## bare W(110) surface, reaction C6H6N* + H2 → aniline + H* at a full inhibitor layer of aniline (bound by aniline → C6H6N* + ½ H2; 2.0 per nm²), in-plane cell area 1.48 nm², pressure of the gas 10 Pa
transition-state theory on optB88-vdW//r2SCAN+rVV10 results
remark: r2SCAN+rVV10 missed its lab check on layers' densities and losses; a barrierless path may exist; includes a rearrangement of the surface; the adsorbed molecule has a nearly broken bond; the saddle covers only part of the step
log10 of the net rate per site in s⁻¹ at 150 °C, for this reaction in the absence of competing ones: -15.1
log10 of the net rate per site in s⁻¹ at 250 °C, for this reaction in the absence of competing ones: -8.5
log10 of the net rate per site in s⁻¹ at 350 °C, for this reaction in the absence of competing ones: -5.3
log10 of the net rate per site in s⁻¹ at 450 °C, for this reaction in the absence of competing ones: -3.3

## a-SiO2 (4.1 OH/nm²), reaction Ru(tmm)(CO)3 → Ru(tmm)(CO)2* + CO (Ru(tmm)(CO)3 = tricarbonyl(trimethylenemethane)ruthenium) at a full inhibitor layer of benzotriazole (bound by benzotriazole + OH* → C6H4N3* + H2O; 2.1 per nm²), less one molecule per cell,, 1.45 nm² supercell
rev-vdW-DF2//r2SCAN+rVV10 results
remark: not checked against measurements; one patch of a glass that a learned potential made; the reference layer relaxed to a lower form; the slab has a lower form
reaction energy with the products still adsorbed, referenced to the separated reactants: 0.96 eV
reaction energy including product desorption, relative to the separated reactants: 1.20 eV